Relaxed structures from a DFT study of atomic O adsorbed on Ru(0001) precovered with 9.8 O per nm²

They can include metastable forms and reference structures, such as a clean host or a free molecule. Learned potentials proposed many of the starting structures, and made any amorphous part.

A slab (O11Ru64), relaxed in rev-vdW-DF2 with the first 32 atoms held:
75
Lattice="10.8425 0 0 -5.4212 9.3898 0 0 0 20" pbc="T T F"
Ru 0 1.565 6
Ru 2.711 1.565 6
Ru 5.421 1.565 6
Ru 8.132 1.565 6
Ru -1.355 3.912 6
Ru 1.355 3.912 6
Ru 4.066 3.912 6
Ru 6.777 3.912 6
Ru -2.711 6.26 6
Ru 0 6.26 6
Ru 2.711 6.26 6
Ru 5.421 6.26 6
Ru -4.066 8.607 6
Ru -1.355 8.607 6
Ru 1.355 8.607 6
Ru 4.066 8.607 6
Ru 1.355 0.783 8.138
Ru 4.066 0.783 8.138
Ru 6.777 0.783 8.138
Ru 9.487 0.783 8.138
Ru 0 3.13 8.138
Ru 2.711 3.13 8.138
Ru 5.421 3.13 8.138
Ru 8.132 3.13 8.138
Ru -1.355 5.477 8.138
Ru 1.355 5.477 8.138
Ru 4.066 5.477 8.138
Ru 6.777 5.477 8.138
Ru -2.711 7.825 8.138
Ru 0 7.825 8.138
Ru 2.711 7.825 8.138
Ru 5.421 7.825 8.138
Ru 6.785 3.908 10.241
Ru -1.34 8.599 10.24
Ru -0.02 1.577 10.291
Ru 2.721 1.562 10.265
Ru 5.412 1.575 10.284
Ru 8.14 1.595 10.257
Ru -1.377 3.891 10.257
Ru 1.333 3.926 10.253
Ru 4.071 3.893 10.262
Ru -2.724 6.263 10.284
Ru 0.019 6.285 10.289
Ru 2.686 6.274 10.282
Ru 5.441 6.265 10.262
Ru -4.058 8.599 10.265
Ru 1.344 8.579 10.289
Ru 4.043 8.621 10.253
Ru 1.314 0.807 12.308
Ru 4.044 5.491 12.331
Ru 6.783 0.771 12.415
Ru 9.532 0.804 12.413
Ru 4.05 0.885 12.414
Ru 0.004 3.081 12.413
Ru 2.785 3.057 12.408
Ru 5.32 3.109 12.418
Ru -1.341 5.478 12.415
Ru 6.744 5.577 12.418
Ru -2.807 7.788 12.414
Ru 5.522 7.797 12.407
Ru 8.115 3.14 12.47
Ru 1.377 5.475 12.514
Ru -0.037 7.846 12.494
Ru 2.723 7.808 12.514
O 1.407 3.783 13.634
O 6.665 3.977 13.614
O 4.204 8.628 13.633
O -1.49 8.685 13.616
O 8.134 1.552 13.653
O -1.343 3.918 13.653
O 2.857 6.176 13.709
O -0.069 6.265 13.698
O 1.316 8.665 13.698
O 4.053 2.355 13.819
O 6.763 7.05 13.819

A slab (O11Ru64), relaxed in rev-vdW-DF2 with the first 32 atoms held:
75
Lattice="10.8425 0 0 -5.4212 9.3898 0 0 0 20" pbc="T T F"
Ru 0 1.565 6
Ru 2.711 1.565 6
Ru 5.421 1.565 6
Ru 8.132 1.565 6
Ru -1.355 3.912 6
Ru 1.355 3.912 6
Ru 4.066 3.912 6
Ru 6.777 3.912 6
Ru -2.711 6.26 6
Ru 0 6.26 6
Ru 2.711 6.26 6
Ru 5.421 6.26 6
Ru -4.066 8.607 6
Ru -1.355 8.607 6
Ru 1.355 8.607 6
Ru 4.066 8.607 6
Ru 1.355 0.783 8.138
Ru 4.066 0.783 8.138
Ru 6.777 0.783 8.138
Ru 9.487 0.783 8.138
Ru 0 3.13 8.138
Ru 2.711 3.13 8.138
Ru 5.421 3.13 8.138
Ru 8.132 3.13 8.138
Ru -1.355 5.477 8.138
Ru 1.355 5.477 8.138
Ru 4.066 5.477 8.138
Ru 6.777 5.477 8.138
Ru -2.711 7.825 8.138
Ru 0 7.825 8.138
Ru 2.711 7.825 8.138
Ru 5.421 7.825 8.138
Ru -0.003 1.588 10.243
Ru 5.418 1.583 10.244
Ru 2.715 1.554 10.284
Ru 8.129 1.557 10.286
Ru -1.315 3.916 10.29
Ru 1.31 3.92 10.288
Ru 4.103 3.908 10.256
Ru 6.733 3.911 10.255
Ru -2.716 6.233 10.254
Ru 0.003 6.239 10.283
Ru 2.706 6.233 10.255
Ru 5.422 6.241 10.291
Ru -4.064 8.617 10.267
Ru -1.368 8.624 10.263
Ru 1.365 8.622 10.263
Ru 4.062 8.62 10.267
Ru -0.003 7.801 12.327
Ru 5.418 7.779 12.308
Ru 1.432 0.721 12.42
Ru 3.997 0.71 12.421
Ru 6.842 0.71 12.422
Ru 9.406 0.719 12.417
Ru 2.704 3.146 12.411
Ru 8.136 3.147 12.411
Ru 4.109 5.506 12.415
Ru 6.733 5.508 12.416
Ru -2.735 7.934 12.406
Ru 2.737 7.933 12.404
Ru -0.001 3.087 12.494
Ru 5.418 3.116 12.474
Ru -1.344 5.498 12.512
Ru 1.343 5.5 12.515
O -0.002 1.41 13.621
O 5.421 1.439 13.619
O -2.795 6.371 13.629
O 2.794 6.371 13.627
O -1.387 3.849 13.697
O 1.387 3.85 13.697
O 4.052 3.922 13.659
O 6.791 3.922 13.656
O -0.002 6.435 13.712
O -2.712 9.381 13.821
O 2.709 9.379 13.819
